Computed values

Formula	Symmetry	Theory	Cell volume per atom [Å^3/atom]
Dy2Ta3Ge4	Pnma	DFT-r2SCAN	19